SCAN gives Ag₄Cu₂O₈Zn (space group #139) a N(E) within ~0.4 eV of E_F of 0.447 states/eV per atom. r2SCAN predicts that the (110) Ca₂Ga₆Zn surface (space group #12) (5.0 Å film) has a workfunction of 2.76 eV. MVS gives Ti6RuAlC4 (space group P-6m2) a N(E) within ~0.4 eV of E_F of 0.361 states/eV per atom. PET-OMat-S (machine-learned potential) gives the point defect V_Ag× (site 3 of 3) in Ag₄Ba₂Bi₃Sb (space group #115) (30-atom cell, from the pure elements) a ΔE_f of 0.15 eV. HISS gives the (001) surface of RbBeI3 (space group C2/m) (18.0 Å film) a computed minimum direct band gap of 5.383 eV. GW (G0W0 from r2SCAN) predicts that K3RbGe2I8 (space group Amm2) has a computed electronic band gap of 1.66 eV. v2-sregTM gives the (110) CrRh₄ surface (space group #87) (12.6 Å film) a N(E) within ~0.2 eV of E_F of 1.210 states/eV per atom, an electron spin polarization in an energy window around E_F of 17.83 % and a largest local spin magnetic moment μ_spin of 2.289 Bohr magnetons. r2SCAN predicts that the (100) surface of Fe2Co5Si (space group Pbam) (4.8 Å film) has a workfunction of 4.35 eV. HSE06 gives the (10-10) surface of Sc3PtZn3Si2 (space group P-62m) (11.3 Å film) a workfunction of 3.33 eV. r2SCAN predicts that CoPdRu₂Si₆W₂ (space group #42) has an average distance between Pd and its 8 nearest neighbours of 2.522 Å. SevenNet-0 (machine-learned potential) predicts that Mn5Rh (space group P-62m) has a modulus of rigidity (Hill average) of 61.98 GPa, a polycrystalline Young's modulus (Hill) of 174.3 GPa, an elastic tensor component C11 of 373.5 GPa, an elastic tensor component C12 of 310.1 GPa, an elastic tensor component C13 of 227.7 GPa and an elastic tensor component C33 of 510.9 GPa. HSE06 predicts that a neutral H interstitial in Zr4C3Si (space group P63/mmc) (64-atom cell, from the pure elements) (remark: doubtful: it includes the strain energy of another functional's geometry) has a ΔE_f of 0.24 eV. r2SCAN+D3(BJ)-ATM gives the point defect La_Y× in La₂LuO₆Y (space group #14) (40-atom cell, from the pure elements) a ΔE_f of 1.33 eV. SevenNet-0 (machine-learned potential) predicts that the point defect Al_Zn× (site 1 of 3) in Al₃InSr₂Zn₄ (space group #115) (30-atom cell, from the pure elements) has a ΔE_f of -0.03 eV. r2SCAN gives the (101) Mg₄NbRh₅ surface (space group #123) (12.2 Å film) a N(E) within ~0.2 eV of E_F of 0.559 states/eV per atom. HISS predicts that the point defect V_Ga× in a sheet of BGaNP (32-atom cell) (remark: doubtful) has an ionization potential (IP) of 5.81 eV. PBEsol+DMFT predicts that the point defect Fe_Ni in NiPPt₅ (space group #123) (1 in 4) has a long-time d-shell moment in the paramagnet (maximum over sites) of 3.077 Bohr magnetons and a largest instantaneous d-electron local moment of 3.196 Bohr magnetons. r2SCAN gives the point defect Hg_Ga in CdGaSSb (space group #160) (1 in 7) a unit-cell parameter a of 4.257 Å, a c-axis lattice parameter of 20.99 Å, an average distance from the dopant site to its 4 nearest neighbors of 2.701 Å and an atomic volume change ΔΩ/Ω_0 of 1.159 %. r2SCAN+rVV10 predicts that the (110) surface of CoNi2 (space group C2/c) (10.6 Å film) has a net spin moment of 1.15 μ_B/atom. PBEsol predicts that a (112̄0) surface slab of Al₂CoTi (about 8 Å thick (on the ordered crystal's own axes)) has a unit-cell parameter a of 4.789 Å, a b lattice parameter of 8.669 Å, a mean nearest-neighbor separation of 2.466 Å and a thickness t measured between outermost atomic centres of 7.051 Å. LDA gives Ba₂O₉Ru₃Sr (space group #166) (remark: doubtful: it includes the strain energy of another functional's geometry) a BaRuO₃–SrRuO₃ mixing energy (R3̄m endmembers as reference) of 4.353 meV per atom. r2SCAN+SOC predicts that a neutral In vacancy in PdAu3Cu2In3 (space group P-62m) (27-atom cell) has a N(E) within ~0.4 eV of E_F of 0.308 states/eV per atom. PBEsol gives KNaPb₄Rb₂Sb₄ (space group #8) an average volume per atom of 37.2 Å3/atom. PBEsol predicts that Cr2Co5Ir (space group I4/mmm) (remark: doubtful: the cell and its end members may not have kept one structure) has a CrIr₃–CrCo₃ mixing energy (Pm3̄m endmembers as reference) of 7.640 meV per atom. PBEsol gives La3CoGa3Ge2 (space group P-62m) an E_f of -0.67 eV per atom. r2SCAN gives the point defect Bi_Te in a sheet of Te₂W (1 in 24) a workfunction of 4.90 eV. PBEsol gives Ba₃Bi₂ (space group #164) (remark: doubtful) a mass per unit volume of 6.179 g/cc and a c-axis lattice parameter of 7.322 Å. LDA predicts that Co₂InY₂ (space group #15) has a N(E) within ~0.4 eV of E_F of 0.959 states/eV per atom, an electron spin polarization in an energy window around E_F of -6.13 % and a largest local spin magnetic moment μ_spin of 0.235 Bohr magnetons. HSE06 predicts that the point defect Cd_Al (13-fold site) in Al₁₆Ir₇Ti₆ (space group #225) (1 in 16) (remark: doubtful) has a N(E) within ~0.4 eV of E_F of 0.452 states/eV per atom. PET-OMAD-S (machine-learned potential) gives CuPt₄RhTi₆ (space group #139) a modulus of rigidity (Hill average) of 65.97 GPa, a polycrystalline Young's modulus (Hill) of 176.6 GPa, a highest Γ-point phonon frequency of the simulation cell of 294.5 1/cm, a Ti₃RhPt₂–Ti₃CuPt₂ mixing energy (P4/mmm endmembers as reference) of -8.997 meV per atom, a polycrystalline Poisson's ratio ν (Hill average) of 0.338 and a polycrystalline longitudinal sound velocity of 4.813 km/s. HSE06 predicts that the point defect V_In× in Al₂GaInN₄ (space group #38) (32-atom cell) has a computed HOMO-LUMO energy gap ΔE_HL of 0.805 eV, a total spin magnetic moment of the cell of 3 Bohr magnetons and a largest local spin magnetic moment μ_spin of 0.552 Bohr magnetons. r2SCAN predicts that Fr3RbCuAg3 (space group Fmmm) has a computed electronic band gap of 0.00 eV.